Simulation summary

r2SCAN gives FeTaB [P-62m] a maximum local magnetic moment of 1.64 μB, a volume magnetization μ0M of 0.12 T, an abs((N_↑ − N_↓)/(N_↑ + N_↓)) at EF of 28 % and a magnetic energy difference ΔE = E_other − EFM (lowest-energy other order) of -107 meV per magnetic atom.

r2SCAN+rVV10 predicts that cinnabar (mercury sulfide) [P3121] has a magnetization M of 0.00 μ_B/atom.

PBEsol+DMFT at 600 K with a fixed double counting, paramagnetic predicts that CoErGe [P-62m] (remark: 4f levels left out; 4f moments left out) has a paramagnetic DMFT band gap of 0.0 eV, a m*/m_band (DMFT) of 2.00, an electronic specific heat coefficient γ per formula unit from dynamical mean-field theory of 9.1 mJ/(mol K²), a largest equal-time local moment ⟨m_z²⟩^(1/2) from dynamical mean-field theory (DMFT) of 1.56 μB and a largest long-lived local moment along one axis in paramagnetic DMFT of 0.60 μB.

r2SCAN gives the RuLu (221) surface [Pm-3m] a vacuum work function of 3.78 eV.

r2SCAN predicts that calcium fluoride [Pn-3m] has a theoretical bandgap of 6.78 eV. Experimentally, CaF2 (Fm-3m) has a band gap of 11.8 eV.

r2SCAN gives the Fe2P-type dinickel phosphide (10-11) surface (non-spin-polarized) a vacuum work function of 4.76 eV.

HSE06 gives La2AcMnPO3Se [P4/nmm] a maximum local magnetic moment of 4.09 μB and a volume magnetization μ0M of 0.00 T.

r2SCAN gives ZrB8 [R-3m] a calculated density of 4.04 g/cm³, an energy relative to competing phases of 177 meV per atom, a cohesive energy per atom of 6.31 eV/atom and an electronic DOS g(EF) of 0.09 per eV per atom.

r2SCAN predicts that ZrMoGa3 [Pmma] has a calculated density of 7.78 g/cm³, an energy relative to competing phases of 148 meV per atom, a cohesive energy per atom of 4.28 eV/atom and an electronic DOS g(EF) of 0.54 per eV per atom.

an optimally tuned hybrid predicts that lithium beryllium phosphate [R3] has a theoretical bandgap of 10.46 eV.

r2SCAN gives Ga8Zn7AgSc48C16 [Fm-3m] a formation energy of -0.64 eV/atom.

r2SCAN gives Ba2WPN5 [P21/c] a formation energy of -0.94 eV/atom.